formula, symmetry, method, result
YZr7, Immm, MACE-MPA-0 (machine-learned potential), formation energy from the elements 0.04 eV/atom
Ge1 O3 Zr1, "Pm-3m, #221", DFT-PBEsol, E_onset (α = 10 μm⁻¹) 2.531 eV; reflectivity at 589 nm 30.27 %; optical constant n at 589 nm 3.424; extinction coefficient k at 589 nm 0.266; optical constant n at 193 nm 1.463; extinction coefficient k at 193 nm 1.538